Computed values

When a Si_3≡Si• defect near the interface of the HfO2/SiO2/Si(001) stack (0.6 Å into the Si from interface 4, the lower (001) face of Si against SiO2, total charge 0, reaction: Si• + H2O → Si-OH + H) is calculated with r2SCAN meta-GGA (remark: one path at one site in one model; the released atom ends up bonded, not free; not checked against measurements), the energy barrier from the initial state to the transition state is 1.13 eV, the reverse energy barrier is 0.88 eV and the ΔE_rxn is 0.25 eV.
When an O vacancy near the interface of Si4O5N2 on Si(001) (0.8 Å into the amorphous Si4O5N2 from interface 1, total charge +1, reaction: among the atoms of Si-H-Si, a step that breaks Si-H and forms N-H) is calculated with HISS (remark: one path at one site in one model; a more direct path may be much lower; not checked against measurements), the energy barrier from the initial state to the transition state is 3.45 eV and the reverse energy barrier is 1.88 eV.
We ran r2SCAN meta-GGA on an O vacancy near the interface of SiO2 on a Si0.75Ge0.25(001) layer strained to the Si lattice (2.0 Å into the amorphous SiO2 from interface 1, total charge 0, reaction: Si-Si + H2O → Si-OH + H-Si) (remark: one path at one site in one model; not checked against measurements) and found that its energy barrier from the initial state to the transition state is 1.07 eV, its reverse energy barrier is 2.21 eV and its ΔE_rxn is -1.14 eV.
When a Si dangling bond (backed by three O) near the interface of SiO2 on Si(001) (model 2) (2.6 Å into the amorphous SiO2 from interface 1, total charge 0, reaction: Si• + H2O → Si-OH + H) is calculated with r²SCAN+rVV10 (remark: one path at one site in one model; not checked against measurements), the energy barrier from the initial state to the transition state is 0.99 eV, the reverse energy barrier is 1.40 eV and the ΔE_rxn is -0.41 eV.